Simulation summary

At the RPBE//rev-vdW-DF2 level, loss of one F atom from adsorbed MoF5 to the surface, forming MoF4* and F*, on Si-terminated MoSi2(112) in the tetragonal phase (remark: this method puts whole depositions too far uphill) shows a reaction energy (each species adsorbed separately) of -1.08 eV. At the rev-vdW-DF2 level, the reaction Co(tmeda)(C2H5)Cl* + H* → Co(tmeda)Cl* + C2H6* on Al/Co-terminated CoAl(110) (tmeda: tetramethylethylenediamine) (remark: this method puts whole depositions too far uphill; the program warned about an electronic state) shows a reaction energy (each species adsorbed separately) of -0.67 eV. At the rev-vdW-DF2 level, the reaction cyclo[CH2CH2CH2CHCH]* → cyclo[CH2CH2CHCHCH]* + H* on Si-terminated NbSi2(10-12) (remark: not checked against measurements) shows a reaction energy (each species adsorbed separately) of -0.10 eV. According to r2SCAN+rVV10, the reaction Mo(C6H6)2 → C12H11Mo* + H* (by C-H scission) at a full inhibitor layer of acetic acid (bound by AcOH → C2H3O* + O* + ½ H2; 3.9 per nm²) on clean (110) surface of molybdenum (1.54 nm² supercell) (remark: not checked against measurements; a structure isn't fully relaxed) has a reaction energy (from the separated reactants to the adsorbed products) of 0.63 eV. At the rev-vdW-DF2 level, the surface reaction CHC(O)CH2O_ads → CH2C(CH)O_ads + O_ads on single-crystal Cu(111) (remark: not checked against measurements) shows a reaction energy (each species adsorbed separately) of 0.53 eV. According to HSE06-D3(BJ)//r2SCAN+rVV10 with a ωB97M-V cluster correction, the reaction H2(g) + Br* → H* + HBr(g) (exchange with a surface group; the two bonds swap partners) at a surface Si atom on Br-covered Si(111) (1.15 nm² cell) (remark: not checked against measurements) has a reaction energy (from the separated reactants to the separated products) of 0.75 eV, a reaction energy (from the separated reactants to the adsorbed products, before desorption) of 0.48 eV and a desorption energy of the gaseous product of 0.26 eV. At the RPBE//rev-vdW-DF2 level, the AlHCl2* → AlCl2* + H* step on the Al-terminated γ-TiAl(110) slab (remark: this method puts whole depositions too far uphill) shows a reaction energy (each species adsorbed separately) of -0.38 eV. According to rev-vdW-DF2, cyclo[C(CH2CH3)CH2CH2CH2CH2]* → cyclo[C(CH2CH3)CH2CH2CH2CH]* + H* on Al/Ni-terminated NiAl(110) (remark: not checked against measurements) has a reaction energy (each species adsorbed separately) of -0.40 eV.